DFT results

Calculations on tetragonal K$_4$HfTe$_4$ [P4$_2$/nmc] with r2SCAN+rVV10 yield a magnitude of e²qQ/h at the Hf site of 271 MHz, a position of the highest-frequency peak in the hafnium NQR spectrum of 58.1 MHz, a principal EFG component V$_{zz}$ at the Te site of -3.38 ×10²¹ V/m² and a η$_Q$(Te) of 0.91.
With DFT-r2SCAN, we obtain for Gd3BiRu4O14 [R-3m] an abs(m$_{spin}$) on Gd (SOC) of 6.80 Bohr magnetons and an abs(m$_{spin}$) on Ru (SOC) of 1.12 Bohr magnetons.
Calculations on tetragonal Ba$_2$Pd$_3$AuSb$_4$ [P$\bar{4}$m2] with r2SCAN+rVV10 yield an avg. Bader charge (Ba) of 1.29 e, an avg. Bader charge (Pd) of -0.61 e, an avg. Bader charge (Au) of -0.67 e and an avg. Bader charge (Sb) of -0.02 e.
Calculations on Cr2P4O13 [P21/c] with r2SCAN+U yield a B/G ratio of 1.21, a longitudinal sound velocity v$_L$ of 6.79 km/s, a transverse acoustic velocity of 4.25 km/s, an average speed of sound of 4.68 km/s, a Debye temperature of 610 K and a minimum phonon thermal conductivity of 1.6 W/m·K.